First-principles data

## monoclinic Pb2ZnS3 (space group C2/m, #12)
DFT-PBEsol results
remark: doubtful
mean electronic relative permittivity: 14.45
long-wavelength refractive index (mean over directions): 3.801

## Ba3NF3 (space group P21/m)
PBEsol+D3 results
hole mass (harmonic mean over directions): 2.730 m_e

## chalcopyrite CdSnP2
HISS results
lowest optical phonon at the zone centre (negative if imaginary): 67.60 cm⁻¹

## zinc-blende MgSe (space group F-43m, #216)
DFT-PBEsol results
static dielectric constant: 7.2